Simulation summary

Compound  Space group  System  Method  Remark  Isotropic ²⁵Mg hyperfine coupling a [MHz]  Axial ²⁵Mg hyperfine coupling b (A∥ = a + 2b) [MHz]
baddeleyite-type HfO2  -  F_O–Mg_Hf center, charge 0, spin 1/2, on the O site with 3 Hf at a mean 2.08 Å, about C1 symmetry, nucleus: Mg with 1 F at 2.07 Å and 6 O at 2.13 to 2.40 Å, part of the defect, 2.17 Å from the atom with the most spin  HSE  this charge is never the stable one; the isotropic part lacks core polarization  2.11  -0.27
Mg1 O1  -  Ga_Mg–H_i center, charge -1, spin 1/2, about C3v symmetry, nucleus: Mg with 6 O at 1.94 to 2.13 Å, 4.21 Å from the atom with the most spin, mean of 3 alike  r2SCAN on HSE06 geometries  this charge is never the stable one; the isotropic part lacks core polarization  -2.78  -0.15
sapphire (Al2O3)  -  Mg_Al–Cu_i center, charge +1, spin 1/2, about C1 symmetry, nucleus: Mg with 6 O at 1.91 to 2.08 Å and 1 Cu at 2.20 Å, part of the defect, 2.2 Å from the atom with the most spin  HSE  the isotropic part lacks core polarization  1.37  -0.23
Ga1 N1  -  Cd_Ga–Mg_Ga center, charge -1, spin 1/2, about Cs symmetry, nucleus: Mg with 4 N at 2.02 to 2.05 Å, part of the defect, 2.05 Å from the atom with the most spin  HSE  the isotropic part lacks core polarization  3.78  -0.58
baddeleyite (ZrO2)  -  F_O–Mg_Zr center, charge 0, spin 1/2, on the O site with 3 Zr at a mean 2.09 Å, about C1 symmetry, nucleus: Mg with 1 F at 2.06 Å and 6 O at 2.14 to 2.45 Å, part of the defect, 2.18 Å from the atom with the most spin  HSE  this charge is never the stable one; the isotropic part lacks core polarization  2.13  -0.27
Ga1 In1 O4 Zn1  P2/m  Mg_Zn–W_In center, Ga and Zn ordered in rows, charge +1, spin 1, on the In site with 6 O at a mean 2.19 Å, about C1 symmetry, nucleus: Mg with 5 O at 1.96 to 2.21 Å, part of the defect, 3.57 Å from the atom with the most spin  DD-PBE0 on HSE06 geometries  sensitive to the k-mesh; the isotropic part lacks core polarization  -0.46  -0.11
h-BN  -  Mg_B, at the measured lattice, charge 0, spin 1/2, about C1 symmetry, nucleus: Mg with 4 N at 1.90 to 2.17 Å, part of the defect, 1.99 Å from the atom with the most spin  HSE  the isotropic part lacks core polarization  8.66  -0.86